First-principles data

## RbZnBP2O8 (space group P-1)
r2SCAN results
specific heat c_v at 298 K: 0.573 J/(g K)